Computed values

Nb(CH₃)₃Cl₂* → Nb(CH₃)₃Cl* + Cl* on the Si-terminated NbSi₂(101̄2) surface by RPBE//rev-vdW-DF2 (remark: the barrier may be too low, as DFT didn't follow the whole path; the reactant is unbound in this method, so this means little) => ETS − EIS, with the adsorbed reactant as initial state 0.19 eV
Co(CO)₃(NO) precursor or reactant on an unpassivated α-Al₂O₃(0001) surface, molecular adsorption, coverage 0.73 nm⁻² by HSE06-D3//r2SCAN+rVV10 (remark: not checked against measurements; a bond of the surface opens) => adsorption energy (negative if bound) -1.23 eV
non-crystalline InGaZnO₄ formed by cooling at 3 kelvin per picosecond, O atom (bonded to 1 In and 2 Ga; 3.61 Å from the defect) at an O vacancy holding one H (charge -1; as H on metal; the missing O was bonded to 3 Ga; nearest metals Ga at 1.9 Å, Ga at 2.4 Å, Ga at 2.5 Å, Ga at 2.7 Å and Zn at 3.4 Å) by LAK on r2SCAN geometries (remark: such values missed their lab check; a learned potential made the glass; it may ionize in a larger cell; metals trap two of the electrons, and in HSE06 such forms are almost never as stable as charge +1) => ¹⁷O quadrupole coupling constant (C_Q) 5.75 MHz
gaseous FeOCl, name: chlorooxoiron by ωB97M-V//ωB97X-D3(BJ) (remark: the quartet is spin-contaminated, so the true gap may differ much; a ground state's spin is unsure) => change in electronic energy from sextet to quartet 0.14 eV
initially clean β-Si₃N₄(101̄0) surface after adsorption of 3.0 HF molecules per nm², in-plane supercell area: 1.32 nm2 by HSE06//r2SCAN+rVV10 (remark: a rebuilt layer, which a real surface needn't reach) => Ev of the slab's upper half relative to E_vac -6.65 eV, LUMO level of the upper half of the slab relative to vacuum -2.24 eV
amorphous WO3 with 4.1 OH per nm² (a model of tungsten's native oxide) versus amorphous SiO2 with 4.1 OH per nm², initial uptake of methoxo(methyl)bis(methylcyclopentadienyl)hafnium with no inhibitor, precursor at 10 Pa by transition-state theory on optB88-vdW//r2SCAN+rVV10 (no better than guessing on published processes) (remark: r2SCAN+rVV10 missed its lab check on sticking probabilities; first steps on ideal surfaces, not a film's selectivity; one patch of a glass that a learned potential made; the reference surface relaxed to a lower form; the slab has a lower form; this approach missed its lab check on selectivity; uptake on oxidised W may be too high) => log10 of the uptake rate on oxidised W over that on SiO₂ at 150 °C 0.0, log10 of the uptake rate on oxidised W over that on SiO₂ at 250 °C 0.0, log10 of the uptake rate on oxidised W over that on SiO₂ at 350 °C 0.1
amorphous In-Ga-Zn oxide (In:Ga:Zn = 4:2:3), Ga atom (bonded to 4 O; 3.61 Å from the defect) at interstitial H (charge -1; as H on metal; nearest metals In at 1.8 Å, In at 2.2 Å, Zn at 2.4 Å, In at 2.5 Å and In at 3.1 Å) by DFT-r2SCAN (remark: such values missed their lab check; a learned potential made the glass; usually not the lowest form at this charge) => ⁷¹Ga quadrupole coupling constant (C_Q) 15.3 MHz, EFG asymmetry parameter η 0.81
amorphous ternary oxide containing gallium and zinc in a mole ratio of 2 to 1, Ga atom (bonded to 4 O; 3.58 Å from the defect) at an O vacancy holding one H (charge -1; as H on metal; the missing O was bonded to 2 Ga and 2 Zn; nearest metals Ga at 1.1 Å, Ga at 1.7 Å, Zn at 2.5 Å, Ga at 3.2 Å and Zn at 3.4 Å) by HSE06 on r2SCAN geometries (remark: such values missed their lab check; a learned potential made the glass; metals trap two of the electrons, and in HSE06 such forms are almost never as stable as charge +1; includes a lasting rearrangement of the glass) => ⁷¹Ga quadrupole coupling constant (C_Q) 23.5 MHz
hydroxylated monoclinic HfO2(-111), with 2.3 terminal OH and 2.3 bridging OH per nm², surface Hf atom (bonded to 6 O, and to O of the adsorbate; 1.6 Å below the adsorbate-free surface's top heavy atom) beside the adsorbed product of the step O-Hf(C5H5)(NMe2)2* + H2O → O-Hf(C5H5)(NMe2)(OH)* + HNMe2 (earlier: HfCp(NMe2)3 binds at O-H and loses NMe2 as HNMe2), coverage 0.76 per nm² by r2SCAN ΔSCF on r2SCAN+rVV10 geometries (remark: its lab check passed, but had no case like this; its calibration, in a metal, may not carry over; the product may have lower forms; less sure for a transition metal in a compound) => Hf 4f7/2 binding energy (referenced to the vacuum level of the adsorbate-free surface, calibrated to one measured line) 21.50 eV
dissociation of adsorbed Sc(CH₃C(O)CHC(CH₂)O) into adsorbed Sc and adsorbed CH₃C(O)CHC(CH₂)O on Al/Sc-terminated Al₃Sc(111) by r2SCAN+rVV10//rev-vdW-DF2 (remark: this method puts whole depositions too far uphill) => energy of reaction with all species adsorbed separately 1.31 eV
direct dissociation of CN* to adsorbed C and adsorbed N over Rh(211) by r2SCAN+rVV10//rev-vdW-DF2 (remark: the same calculation in rev-vdW-DF2 missed its lab check; the slab's lower magnetic state isn't used) => ETS − EIS, with the adsorbed reactant as initial state 1.67 eV
gas-phase dissociative ionization e⁻ + SnCl(OEt) → SnCl⁺ + OEt + 2 e⁻ by ωB97M-V//ωB97X-D3(BJ) (remark: not checked against measurements; a structure keeps a stray imaginary mode) => Eth (thermochemical, 0 K) 10.53 eV
the aqueous cleavage of the Si-Ge bond of Si(GeH3)(OH)2-GeH3 (a cluster model of SiGe) by NH2O⁻, 3 further explicit waters, etchant at 1 mol/L, associative path by r2SCAN-D4/SMD//B3LYP-D4 (remark: this method missed its lab check) => product-complex free energy at 25 °C, referenced to the free reactants -97.2 kJ/mol
O3 adsorbed on bare bixbyite Y2O3(111), coverage 0.52 per nm², intact by RPBE-D3//r2SCAN+rVV10 (remark: its spin isn't that in which it was relaxed; the gap nearly closes, so it's sensitive to the cell and method) => adsorption energy (negative if bound) -1.29 eV
e + Cu(OAc) → Cu+ + OAc- + e (ion-pair production, gas phase) by PBE0-D3(BJ)//ωB97X-D3(BJ) (remark: not checked against measurements) => Eth (thermochemical, 0 K) 8.14 eV
Ta (Im3̄m, cubic), substrate-free layer, 0.23 nm thick, parallel to the (110) plane, 1 ML, T = 300 K, I ∥ [001] by PBEsol on rescaled r2SCAN geometries (remark: not checked against measurements) => ballistic electrical conductance per unit transverse length 8.00 G₀/nm, specific ballistic conductance Gb/A 2.67 ×10¹⁵ S/m², ballistic conductance per unit area relative to bulk 1.44, conductivity relative to bulk at the same constant relaxation time 1.50
initially bare bixbyite In2O3(111), after replacing 1.7 O per nm² by 2 Cl each, 1.78 nm² cell by r2SCAN+rVV10 (remark: from a provisional projection) => mean ICOHP for Cl-In pairs where the added Cl binds to 2 In -3.04 eV, average Cl–In ICOBI of added Cl atoms coordinated to 2 In 0.42
OH⁻-induced splitting of Si(GeH₃)₃-GeH₃ (SiGe model cluster) at its Si–Ge bond under aqueous conditions, 3 additional explicit water molecules, 1 M etchant, direct pathway without an adduct, not the lowest path found by ωB97M-V/SMD//B3LYP-D4 (remark: this method missed its lab check; ωB97M-V's barriers for Ge and SiGe are far above those from measured etch rates) => ΔG‡ at 25 °C (maximum rise in G from the reactants or any prior minimum) 65.9 kJ/mol
rock-salt Al₀.₇₅Sc₀.₂₅N with 18.8% Ge substitution and 6.25% compensating cation vacancies (both per cation site), zero pressure, one Al₂₄Sc₁₂Ge₉N₄₈ SQS by r2SCAN+rVV10 => effective coordination number of Al 5.6, average bond distance of Al to its bonded neighbors 2.046 Å, effective coordination number of Sc 5.8, average bond distance of Sc to its bonded neighbors 2.168 Å, effective coordination number of Ge 5.3, average bond distance of Ge to its bonded neighbors 1.994 Å
lone vanadium (V) atom on free-standing monolayer hexagonal BN with a single B vacancy whose 3 surrounding atoms are O-substituted, adsorbed state, 71-atom supercell of the sheet by r2SCAN+rVV10 => HOMO energy relative to the vacuum level on the atom's side -2.54 eV, LUMO energy relative to the vacuum level on the atom's side -1.87 eV
adsorbate-free Si(100) with buckled Si-Si dimers in a p(2×2) arrangement, intact adsorbed HfCl4, at a coverage of 0.85/nm² by r2SCAN on r2SCAN+rVV10 geometries (remark: at best metastable, as a reacted form is lower) => E_vac(with adsorbate) − E_vac(without adsorbate) 0.24 eV
gaseous GaMe(PH3)⁻, doublet, anion of: methyl(phosphine)gallium by ωB97X-D3(BJ) (remark: a structure keeps a stray imaginary mode; more diffuse functions might bind the anion more; the ion is at best metastable) => R_Ga–C 2.113 Å, R_Ga–P 2.577 Å, θ(C–Ga–P) 89 degrees
hydroxylated α-cristobalite SiO₂(101) with 4.9 single silanols per nm², reaction O-Ru(C5H5)* + H2 → O-RuH* + CpH (co-reactant's ligand exchange; following O-H* + RuCp2 → O-Ru(C5H5)* + CpH; the grafted Ru is bonded to one O and one OH of the surface), 1.63 nm² simulation cell by r2SCAN+rVV10 => new Ru-H bond length in the product 1.57 Å
amorphous ternary oxide containing indium and zinc in a mole ratio of 1 to 3, O atom (bonded to 1 In and 3 Zn at 1.96 to 2.32 Å), quenched, defect-free, sample ID 3 by LAK on r2SCAN geometries (remark: such values missed their lab check; a learned potential made the glass) => ¹⁷O quadrupole coupling constant (C_Q) -2.37 MHz
an interstitial O2 molecule in amorphous In-Ga-Zn oxide (In:Ga:Zn = 2:1:2), at a site beside a void where it rests at charge 0 as a triplet O2 molecule, with O bonded to no metal, and O bonded to Zn at 2.44 Å by DD-PBE0 (remark: a learned potential made the glass; not checked against measurements, and a related check on crystals missed; one site in one model; includes a lasting rearrangement of the glass) => (0/2−) thermodynamic transition level below the conduction band edge 0.81 eV, (0/−) thermodynamic transition level below the conduction band edge 1.09 eV, (−/2−) thermodynamic transition level below the conduction band edge 0.54 eV
S substituting for Si at the (131) twin boundary in C54 TiSi₂, areal solute density 1.37 atoms/nm², lattice parameters ordered a < b < c by LAK + Landauer transport (remark: the same calculation in r2SCAN missed its lab check on pure metals' clean boundaries; may not be converged) => added area-specific resistance vs. the undoped boundary 0.22 fΩ m², specific resistance 2.13 fΩ m², mean electron reflectivity 57.2 %, area-normalized Landauer conductance 0.2687 ×10¹⁵ S/m²
amorphous In-Ga-Zn oxide (In:Ga:Zn = 2:2:1), Zn atom (bonded to 4 O at 1.92 to 2.17 Å), defect-free, quenched sample 4 by DFT-r2SCAN (remark: such values missed their lab check; a learned potential made the glass) => ⁶⁷Zn quadrupole coupling constant (C_Q) 24.2 MHz, EFG asymmetry parameter η 0.22
isolated neutral C–Nb atom pair, CM-frame energies, classical scattering off the repulsive wall of the lowest electronic state found by scalar-relativistic PBE0 (remark: not checked against measurements) => transport cross section at 100 eV 2.41 Å², transport cross section at 300 eV 1.44 Å², transport cross section at 1000 eV 0.673 Å², transport cross section at 3000 eV 0.293 Å²
SiI₂ on the Co/Si-terminated (100) surface of CoSi at an initial O coverage of 7.7 atoms nm⁻², periodic surface cell of 1.17 square nanometres by r2SCAN+rVV10//rev-vdW-DF2 (remark: the same calculation in rev-vdW-DF2 missed its lab check on clean surfaces; the surface itself rearranges; the energy of spin polarization is rev-vdW-DF2's; the layer rearranges into a higher form than its reference, and a lower one may exist; the layer has a lower arrangement that the search missed; the slab's lower magnetic state isn't used) => adsorption energy E_ads (negative = bound) -3.62 eV
4H-SiC, Oᵢ-B(C) associate, 4H polytype, charge 0, spin 1/2, on the hexagonal site of C, about Cs symmetry, nucleus: B with 1 O at 1.40 Å and 3 Si at 1.89 to 2.09 Å, part of the defect and with the most spin by r2SCAN on HSE06 geometries (remark: this charge is never the stable one; in a test radical the isotropic part was over 25% off the all-electron value) => a_iso(¹¹B) 50.9 MHz, ¹¹B anisotropic hyperfine constant b (A∥ = a + 2b) 31.3 MHz
gas-phase dissociation AsH(iPr) → As(iPr) + H by ωB97M-V//ωB97X-D3(BJ) (remark: not checked against measurements) => 0 K bond dissociation energy 2.93 eV
aqueous conversion of [Al(C2H3O2)(OH)(H2O)4]⁺ (octahedral, singlet, ligand bound by 1 carboxyl O) to [Al(C2H3O2)(OH)(H2O)3]⁺ (octahedral, singlet, ligand bound by 2 carboxyl O), balanced by liquid water; ligand, in any protonation state: acetate by PBE0-D3(BJ)/SMD//B3LYP-D4 with no outer waters (remark: not checked against measurements) => ΔG°(25 °C) 4.9 kJ/mol